First-principles data

monoclinic Ta2Te2O11 (space group P2_1/c, #14), neutral oxygen vacancy (VO)
functional: DFT-r2SCAN
net magnetic moment of the vacancy supercell relative to the pristine supercell: 0.00 Bohr magnetons

Mg2Cr3N5 (space group R-3m), neutral N vacancy
functional: DFT-r2SCAN
net magnetic moment of the vacancy supercell relative to the pristine supercell: 2.27 Bohr magnetons

cubic SrCe2O4 (space group Fd-3m, #227), neutral strontium vacancy (VSr)
functional: DFT-r2SCAN
net magnetic moment of the vacancy supercell relative to the pristine supercell: -2 Bohr magnetons

tetragonal germanium(IV) sulfide (space group I-42d, #122), neutral germanium vacancy (VGe)
functional: DFT-r2SCAN
net magnetic moment of the vacancy supercell relative to the pristine supercell: 0.00 Bohr magnetons

trigonal TiAl4C4 (space group P-3m1, #164), neutral aluminum vacancy (VAl)
functional: DFT-r2SCAN
net magnetic moment of the vacancy supercell relative to the pristine supercell: 0.00 Bohr magnetons

tetragonal YZr5N8 (space group I-4, #82), neutral nitrogen vacancy (VN)
functional: DFT-r2SCAN
net magnetic moment of the vacancy supercell relative to the pristine supercell: 0.00 Bohr magnetons

LiLa3Mg2Ag3As6 (space group P31m), neutral La vacancy
functional: DFT-r2SCAN
net magnetic moment of the vacancy supercell relative to the pristine supercell: 0.00 Bohr magnetons

rhombohedral Li2Be8C3N2 (space group R-3m, #166), neutral nitrogen vacancy (VN)
functional: DFT-r2SCAN
remark: unsure
net magnetic moment of the vacancy supercell relative to the pristine supercell: 0.00 Bohr magnetons

α-PbO2-type stannic oxide, neutral oxygen vacancy (VO)
functional: DFT-r2SCAN
net magnetic moment of the vacancy supercell relative to the pristine supercell: 0.00 Bohr magnetons

monoclinic Cs10Ag5MnTa4Te20 (space group C2/c, #15), neutral silver vacancy (VAg)
functional: r2SCAN+rVV10
net magnetic moment of the vacancy supercell relative to the pristine supercell: 1 Bohr magnetons

orthorhombic Li2BeO2 (space group Ibam, #72), neutral oxygen vacancy (VO)
functional: DFT-r2SCAN
net magnetic moment of the vacancy supercell relative to the pristine supercell: 0.00 Bohr magnetons

cubic Zr13Ta3N16 (space group Pm-3m, #221), neutral nitrogen vacancy (VN)
functional: DFT-r2SCAN
net magnetic moment of the vacancy supercell relative to the pristine supercell: 0.00 Bohr magnetons

tetragonal NaBa3CaSiS4 (space group I-4, #82), neutral sulfur vacancy (VS)
functional: DFT-r2SCAN
net magnetic moment of the vacancy supercell relative to the pristine supercell: 0.85 Bohr magnetons

monoclinic ZnGa17N18 (space group Cm, #8), neutral nitrogen vacancy (VN)
functional: DFT-r2SCAN
net magnetic moment of the vacancy supercell relative to the pristine supercell: 0.81 Bohr magnetons

tetragonal BaWS4 (space group I4_1/acd, #142), neutral tungsten vacancy (VW)
functional: DFT-r2SCAN
net magnetic moment of the vacancy supercell relative to the pristine supercell: 0.00 Bohr magnetons

hexagonal strontium nickelate (space group P6_3cm, #185), neutral oxygen vacancy (VO)
functional: r2SCAN+U
net magnetic moment of the vacancy supercell relative to the pristine supercell: 0.00 Bohr magnetons